Computed values

Formula, Case, Theory, Remark, Result
tetragonal HfO2 in P42/nmc with non-compensating O vacancies at 3.12% of the O sites, "in its most stable orientation for a coherent match to the (001) plane of the polar polymorph under 0% biaxial strain, Hf32O62 supercell", r2SCAN+rVV10, -, mean Born dynamical charge of Hf 5.17 e; mean Born dynamical charge of O -2.67 e
polar Pca2₁ Hf0.5Zr0.5O2 with anion-site N at 9.38% and charge-compensating O vacancies at 4.69% of the O sites, "relaxed lattice parameters and positions (zero stress), one Hf16Zr16O55N6 SQS, no configurational averaging", r2SCAN+rVV10, a more distorted form of the stress-free polar phase is lower, mean Born dynamical charge of Hf 5.20 e; mean Born dynamical charge of Zr 5.22 e; mean Born dynamical charge of O -2.67 e; mean Born dynamical charge of N -3.28 e
polar Pca2₁ orthorhombic Hf0.75Zr0.25O2, "relaxed lattice parameters and positions (zero stress), one Hf24Zr8O64 SQS, no configurational averaging", r2SCAN+rVV10, -, mean Born dynamical charge of Hf 5.23 e; mean Born dynamical charge of Zr 5.31 e; mean Born dynamical charge of O -2.62 e
tetragonal P42/nmc HfO2, "polar-phase (101) in-plane lattice, ε∥ = +1%, this phase in its lowest-energy epitaxial orientation", r2SCAN+rVV10, -, mean Born dynamical charge of Hf 5.26 e; mean Born dynamical charge of O -2.63 e
baddeleyite-type (P21/c) Hf0.5Zr0.5O2 with 3.12% of O sites left empty and no charge compensation of the vacancies, "relaxed lattice parameters and positions (zero stress), one Hf16Zr16O62 SQS, no configurational averaging", r2SCAN+rVV10, -, mean Born dynamical charge of Hf 5.28 e; mean Born dynamical charge of Zr 5.00 e; mean Born dynamical charge of O -2.65 e